When Ba2CaAlSn2 (Ibam) is calculated with r2SCAN, the zz component of the Ba electric-field-gradient tensor in its principal axis system is 6.56 ×10²¹ V/m², the electric field gradient asymmetry η at the barium nucleus is 0.76, the abs(CQ) for Ba is 37.4 MHz, the highest zero-field quadrupole resonance frequency of the Ba nuclei is 20.4 MHz, the zz component of the Ca electric-field-gradient tensor in its principal axis system is 1.97 ×10²¹ V/m² and the electric field gradient asymmetry η at the calcium nucleus is 0.61. When intermetallic Ti2WAl (P4/mmm) is calculated with r2SCAN, the zz component of the Ti electric-field-gradient tensor in its principal axis system is 0.41 ×10²¹ V/m², the electric field gradient asymmetry η at the titanium nucleus is 0.00, the abs(CQ) for Ti is 2.43 MHz, the highest zero-field quadrupole resonance frequency of the Ti nuclei is 0.521 MHz, the zz component of the W electric-field-gradient tensor in its principal axis system is 17.1 ×10²¹ V/m² and the electric field gradient asymmetry η at the tungsten nucleus is 0.00. When AuSiAs (C2) is calculated with r2SCAN, the zz component of the Si electric-field-gradient tensor in its principal axis system is 2.60 ×10²¹ V/m², the electric field gradient asymmetry η at the silicon nucleus is 0.11, the zz component of the As electric-field-gradient tensor in its principal axis system is 12.5 ×10²¹ V/m², the electric field gradient asymmetry η at the arsenic nucleus is 0.14, the abs(CQ) for As is 94.3 MHz and the highest zero-field quadrupole resonance frequency of the As nuclei is 47.3 MHz. We ran r2SCAN+rVV10 on C12H16CoN2O8 (Imm2) and found that its zz component of the Co electric-field-gradient tensor in its principal axis system is -22.8 ×10²¹ V/m², its electric field gradient asymmetry η at the cobalt nucleus is 0.11, its abs(CQ) for Co is 231 MHz and its highest zero-field quadrupole resonance frequency of the Co nuclei is 49.5 MHz. We ran r2SCAN+U on Cs2KU2Si4O14 (P2/m) and found that its zz component of the Cs electric-field-gradient tensor in its principal axis system is -3.75 ×10²¹ V/m², its electric field gradient asymmetry η at the cesium nucleus is 0.25, its abs(CQ) for Cs is 0.311 MHz, its highest zero-field quadrupole resonance frequency of the Cs nuclei is 0.066 MHz, its zz component of the K electric-field-gradient tensor in its principal axis system is 1.33 ×10²¹ V/m² and its electric field gradient asymmetry η at the potassium nucleus is 0.04. When U4Tc7Ge6 (uranium technetium germanide) (Im-3m) is calculated with r2SCAN, the zz component of the Ge electric-field-gradient tensor in its principal axis system is 0.80 ×10²¹ V/m², the electric field gradient asymmetry η at the germanium nucleus is 0.00, the abs(CQ) for Ge is 3.81 MHz and the highest zero-field quadrupole resonance frequency of the Ge nuclei is 0.634 MHz. When Cs5Nb2S4Cl9 (Immm) is calculated with r2SCAN+rVV10, the zz component of the Nb electric-field-gradient tensor in its principal axis system is 10.1 ×10²¹ V/m², the electric field gradient asymmetry η at the niobium nucleus is 0.27, the abs(CQ) for Nb is 78.2 MHz, the highest zero-field quadrupole resonance frequency of the Nb nuclei is 13.0 MHz, the zz component of the S electric-field-gradient tensor in its principal axis system is 18.9 ×10²¹ V/m² and the electric field gradient asymmetry η at the sulfur nucleus is 0.22. We ran r2SCAN on BaUSi2O8 (Cmcm) and found that its zz component of the Ba electric-field-gradient tensor in its principal axis system is 7.76 ×10²¹ V/m², its electric field gradient asymmetry η at the barium nucleus is 0.23, its abs(CQ) for Ba is 44.3 MHz, its highest zero-field quadrupole resonance frequency of the Ba nuclei is 22.3 MHz, its zz component of the U electric-field-gradient tensor in its principal axis system is 85.3 ×10²¹ V/m² and its electric field gradient asymmetry η at the uranium nucleus is 0.29. When La4ZnTe3 (lanthanum zinc telluride) (Cmmm) is calculated with r2SCAN+rVV10, the zz component of the Zn electric-field-gradient tensor in its principal axis system is 3.62 ×10²¹ V/m², the electric field gradient asymmetry η at the zinc nucleus is 0.50, the abs(CQ) for Zn is 10.7 MHz and the highest zero-field quadrupole resonance frequency of the Zn nuclei is 3.06 MHz. When MgHf4InC2 (P-6m2) is calculated with r2SCAN, the zz component of the Mg electric-field-gradient tensor in its principal axis system is -2.72 ×10²¹ V/m², the electric field gradient asymmetry η at the magnesium nucleus is 0.00, the abs(CQ) for Mg is 13.1 MHz, the highest zero-field quadrupole resonance frequency of the Mg nuclei is 3.92 MHz, the zz component of the In electric-field-gradient tensor in its principal axis system is -26.2 ×10²¹ V/m² and the electric field gradient asymmetry η at the indium nucleus is 0.00. We ran r2SCAN+rVV10 on KCuZrTeSe2 (Cmcm) and found that its zz component of the Te electric-field-gradient tensor in its principal axis system is -1.24 ×10²¹ V/m², its electric field gradient asymmetry η at the tellurium nucleus is 0.88, its zz component of the Se electric-field-gradient tensor in its principal axis system is 7.71 ×10²¹ V/m² and its electric field gradient asymmetry η at the selenium nucleus is 0.53. When LuAgO2 (lutetium silver oxide) (P6_3/mmc) is calculated with r2SCAN, the zz component of the O electric-field-gradient tensor in its principal axis system is 5.71 ×10²¹ V/m², the electric field gradient asymmetry η at the oxygen nucleus is 0.00, the abs(CQ) for O is 3.53 MHz and the highest zero-field quadrupole resonance frequency of the O nuclei is 1.06 MHz. We ran r2SCAN+rVV10 on C8H4N2O2 (P21/c) and found that its zz component of the O electric-field-gradient tensor in its principal axis system is 13.7 ×10²¹ V/m², its electric field gradient asymmetry η at the oxygen nucleus is 0.24, its abs(CQ) for O is 8.47 MHz, its highest zero-field quadrupole resonance frequency of the O nuclei is 2.51 MHz, its zz component of the N electric-field-gradient tensor in its principal axis system is -7.74 ×10²¹ V/m² and its electric field gradient asymmetry η at the nitrogen nucleus is 0.05. When Mg2BeCl6 (magnesium beryllium chloride) (C2/c) is calculated with r2SCAN+rVV10, the zz component of the Mg electric-field-gradient tensor in its principal axis system is 1.47 ×10²¹ V/m², the electric field gradient asymmetry η at the magnesium nucleus is 0.47, the abs(CQ) for Mg is 7.09 MHz, the highest zero-field quadrupole resonance frequency of the Mg nuclei is 2.04 MHz, the zz component of the Be electric-field-gradient tensor in its principal axis system is -0.056 ×10²¹ V/m² and the electric field gradient asymmetry η at the beryllium nucleus is 0.37. When intermetallic TaNbVMo (Imm2) is calculated with r2SCAN, the zz component of the Mo electric-field-gradient tensor in its principal axis system is 2.54 ×10²¹ V/m², the electric field gradient asymmetry η at the molybdenum nucleus is 0.99, the abs(CQ) for Mo is 1.35 MHz and the highest zero-field quadrupole resonance frequency of the Mo nuclei is 0.358 MHz. When YPt2Zn (R-3m) is calculated with r2SCAN, the zz component of the Y electric-field-gradient tensor in its principal axis system is -5.88 ×10²¹ V/m², the electric field gradient asymmetry η at the yttrium nucleus is 0.00, the zz component of the Zn electric-field-gradient tensor in its principal axis system is 7.22 ×10²¹ V/m², the electric field gradient asymmetry η at the zinc nucleus is 0.00, the abs(CQ) for Zn is 21.3 MHz and the highest zero-field quadrupole resonance frequency of the Zn nuclei is 6.39 MHz. When La6Ge3TeS2 (C2/m) is calculated with r2SCAN+rVV10, the zz component of the Te electric-field-gradient tensor in its principal axis system is -4.35 ×10²¹ V/m², the electric field gradient asymmetry η at the tellurium nucleus is 0.59, the zz component of the S electric-field-gradient tensor in its principal axis system is -1.08 ×10²¹ V/m², the electric field gradient asymmetry η at the sulfur nucleus is 0.49, the abs(CQ) for S is 1.80 MHz and the highest zero-field quadrupole resonance frequency of the S nuclei is 0.937 MHz. We ran r2SCAN on YRuGeSi (P2_1/m) and found that its zz component of the Y electric-field-gradient tensor in its principal axis system is 2.36 ×10²¹ V/m², its electric field gradient asymmetry η at the yttrium nucleus is 0.75, its zz component of the Ru electric-field-gradient tensor in its principal axis system is -3.29 ×10²¹ V/m², its electric field gradient asymmetry η at the ruthenium nucleus is 0.36, its abs(CQ) for Ru is 36.6 MHz and its highest zero-field quadrupole resonance frequency of the Ru nuclei is 10.7 MHz. We ran r2SCAN on intermetallic Ta2NbW3Mo6 (Immm) and found that its zz component of the Ta electric-field-gradient tensor in its principal axis system is -0.27 ×10²¹ V/m², its electric field gradient asymmetry η at the tantalum nucleus is 0.07, its abs(CQ) for Ta is 20.9 MHz, its highest zero-field quadrupole resonance frequency of the Ta nuclei is 4.48 MHz, its zz component of the Nb electric-field-gradient tensor in its principal axis system is 0.26 ×10²¹ V/m² and its electric field gradient asymmetry η at the niobium nucleus is 0.02. We ran r2SCAN on Ca2NiPt3As4 (calcium nickel platinum arsenide) (P-4m2) and found that its zz component of the Ca electric-field-gradient tensor in its principal axis system is 0.54 ×10²¹ V/m², its electric field gradient asymmetry η at the calcium nucleus is 0.51, its abs(CQ) for Ca is 0.535 MHz, its highest zero-field quadrupole resonance frequency of the Ca nuclei is 0.112 MHz, its zz component of the Ni electric-field-gradient tensor in its principal axis system is -0.36 ×10²¹ V/m² and its electric field gradient asymmetry η at the nickel nucleus is 0.00. When K2YbMoO4(PO4) (Ibca) is calculated with r2SCAN, the zz component of the K electric-field-gradient tensor in its principal axis system is -2.43 ×10²¹ V/m², the electric field gradient asymmetry η at the potassium nucleus is 0.42, the abs(CQ) for K is 3.55 MHz, the highest zero-field quadrupole resonance frequency of the K nuclei is 1.82 MHz, the zz component of the Mo electric-field-gradient tensor in its principal axis system is 3.17 ×10²¹ V/m² and the electric field gradient asymmetry η at the molybdenum nucleus is 0.73. When Ca3Mg9Zn2 (Immm) is calculated with r2SCAN, the zz component of the Zn electric-field-gradient tensor in its principal axis system is -1.58 ×10²¹ V/m², the electric field gradient asymmetry η at the zinc nucleus is 0.79, the abs(CQ) for Zn is 4.67 MHz and the highest zero-field quadrupole resonance frequency of the Zn nuclei is 1.28 MHz. We ran r2SCAN+rVV10 on Na3BiO(OH)4·2H2O (P-1) and found that its zz component of the Bi electric-field-gradient tensor in its principal axis system is -77.5 ×10²¹ V/m², its electric field gradient asymmetry η at the bismuth nucleus is 0.14, its abs(CQ) for Bi is 791 MHz and its highest zero-field quadrupole resonance frequency of the Bi nuclei is 132 MHz. We ran r2SCAN on ScNi2RuB (scandium nickel ruthenium boride) (P4/mmm) and found that its zz component of the Sc electric-field-gradient tensor in its principal axis system is 2.27 ×10²¹ V/m², its electric field gradient asymmetry η at the scandium nucleus is 0.00, its abs(CQ) for Sc is 12.1 MHz, its highest zero-field quadrupole resonance frequency of the Sc nuclei is 2.59 MHz, its zz component of the Ni electric-field-gradient tensor in its principal axis system is 1.26 ×10²¹ V/m² and its electric field gradient asymmetry η at the nickel nucleus is 0.97.